Calculations on PtTa in P4/mmm, tetragonal with GGA-PBEsol yield a lowest optical phonon at the zone centre (negative if imaginary) of 119.1 cm⁻¹. Calculations on the (112̄0) surface plane of Ag₂SeSrTe in P3m1, trigonal (film 6.8 angstroms in thickness) with MS0 (remark: doubtful: it includes the strain energy of another functional's geometry) yield a surface energy of 0.38 J/m2. Calculations on a neutral Ti self-interstitial in C₃Ti₃V in Cmcm, orthorhombic (28-atom cell, chemical potentials of the pure elements) with PET-OMat-S (machine-learned potential) yield a formation energy of 2.65 eV. With optPBE-vdW, we obtain for neutral Sb on the In site in AlGa₄In₂Sb₇ in Imm2, orthorhombic (28-atom cell, chemical potentials of the pure elements) (remark: doubtful: it includes the strain energy of another functional's geometry) a formation energy of 1.42 eV. Calculations on a neutral interstitial F atom in Al₃As₂GaP₂ in R3m, rhombohedral (32-atom cell, chemical potentials of the pure elements) with SevenNet-l3i5+D3(BJ) (machine-learned potential) yield a formation energy of -2.62 eV. With r2SCAN+D3(BJ), we obtain for S₃Se₂Sn₃Te in P1, triclinic a lattice constant a of 3.800 Å, a lattice constant b of 6.201 Å and a lattice constant c of 10.02 Å. With SCAN+rVV10, we obtain for O₇Ti₆ in C2/m, monoclinic a density of states within about 0.4 eV of the Fermi level of 0.385 states/eV per atom. With HSE, we obtain for BiLaO₉Sc₃Y in Cm, monoclinic (remark: doubtful: it includes the strain energy of another functional's geometry) an energy of mixing from LaY2Sc3O9 and LaBi2Sc3O9 in the Cm structure of -1.474 meV/atom. Calculations on substitutional N on the O site (next to 2 Hf and 1 Mn) in HfMnO₄ in P2/c, monoclinic (1/16 substitution) with PBEsol+U (remark: not the ground state; doubtful) yield a net spin moment of the cell of 11 μB and a largest spin moment on one atom of 2.958 μB. Calculations on substitutional N on the O site (4-fold site) in Ca₂MoO₆Sc in C2/m, monoclinic (8.33% N doping) with PBEsol+DMFT yield a largest lasting moment of a d shell in the paramagnet of 0.773 μB and a largest instantaneous moment of a d shell of 1.632 μB. With mBEEF, we obtain for Bi2In2STe5 in P2/m (remark: doubtful: it includes the strain energy of another functional's geometry) a formation energy of -0.22 eV/atom. Calculations on Sc3In2Se6 in C2/m with SevenNet-0 (machine-learned potential) (remark: without LO-TO splitting) yield a highest zone-center phonon frequency of 221 cm-1. Calculations on Cu₄Pd₄Pt in I4/mmm, tetragonal with PET-OMat-S (machine-learned potential) yield a lowest optical phonon at the zone centre (negative if imaginary) of 87.54 cm⁻¹. Calculations on substitutional In on the Ga site in AgCuGa in P6̄m2, hexagonal (1/12 substitution) with HISS (remark: doubtful) yield a density of states within about 0.4 eV of the Fermi level of 0.233 states/eV per atom. Calculations on a neutral F interstitial in H2PbAlO2F3 in P-1 (36-atom cell, from the pure elements) with MS0 (remark: doubtful: it includes the strain energy of another functional's geometry) yield a formation energy of 0.18 eV. With DFT-LDA, we obtain for substitutional Zn on the Ge site (4-fold site) in GaGe₃Ni₄Sc₂ in P4̄m2, tetragonal (1/12 substitution) (remark: doubtful: it includes the strain energy of another functional's geometry) a substitution energy of 0.75 eV. Calculations on the (010) surface plane of AlGaS₂Se in Cm, monoclinic (film 5.6 angstroms in thickness) with GGA-PBEsol (remark: doubtful: the cells may differ in a second way, such as a distortion that only some of them made, so their differences needn't come from the stated change) yield an ionization energy of 6.21 eV. With HSE, we obtain for neutral Be on the Zn site (site 1 of 6) in BePbS₈Zn₆ in Cm, monoclinic (supercell size: 32 atoms) a calculated widest gap near the Fermi level of 1.516 eV and a calculated gap between filled and empty levels of 1.516 eV. Calculations on a neutral P vacancy in BPTa₂ in P6₃/mmc, hexagonal (32-atom cell, chemical potentials of the pure elements) with HSE (remark: doubtful: it includes the strain energy of another functional's geometry) yield a formation energy of 3.93 eV. Calculations on Ag₄Sc₅Sn in P4/mmm, tetragonal with r²SCAN yield a lattice constant a of 3.428 Å, a lattice constant c of 17.41 Å, a density of 6.288 g/cm³, a mean distance to the nearest neighbour of 2.967 Å and a mean distance from Sn to its 8 nearest neighbours of 3.085 Å. Calculations on H substituting for O in CaSc2O4 in I41/amd (1 in 16) with TASK yield a calculated widest gap near the Fermi level of 5.162 eV and a calculated gap between filled and empty levels of 0.000 eV. With MS1, we obtain for a neutral C vacancy in Al₂CO in P4̄m2, tetragonal (supercell size: 32 atoms) a calculated widest gap near the Fermi level of 0.394 eV and a calculated gap between filled and empty levels of 0.150 eV. Calculations on NiAs-type AlP in P63/mmc with r²SCAN yield a density of states within about 0.4 eV of the Fermi level of 0.152 states/eV per atom. With r2SCAN+D3(BJ), we obtain for a neutral Te vacancy in IScTe in P3m1, trigonal (27-atom cell, chemical potentials of the pure elements) a formation energy of 3.73 eV.